With a learned potential, on slabs that it relaxed and DFT didn't, we obtain for BaRu2Ge2 in Fddd an area-weighted surface energy of the Wulff shape (MLIP-relaxed slabs, no DFT relaxation) of 1.41 J/m2, a percentage area of the dominant form in the equilibrium habit, from slabs optimised with a machine-learned interatomic potential and not DFT of 58 %, a flatness of the Wulff polyhedron based on surface slabs relaxed only with a machine-learned force field of 1.32, an elongation of the Wulff polyhedron based on surface slabs relaxed by a machine-learned force field instead of DFT of 1.12 and a sphericity of the equilibrium crystal shape from slabs relaxed with a machine-learning potential rather than DFT of 0.93. With a learned potential, on slabs that it relaxed and DFT didn't, we obtain for CaPd2Ge2 in I4/mmm an area-weighted surface energy of the Wulff shape (MLIP-relaxed slabs, no DFT relaxation) of 1.18 J/m2, a percentage area of the dominant form in the equilibrium habit, from slabs optimised with a machine-learned interatomic potential and not DFT of 44 %, a flatness of the Wulff polyhedron based on surface slabs relaxed only with a machine-learned force field of 1.2, an elongation of the Wulff polyhedron based on surface slabs relaxed by a machine-learned force field instead of DFT of 1 and a sphericity of the equilibrium crystal shape from slabs relaxed with a machine-learning potential rather than DFT of 0.95.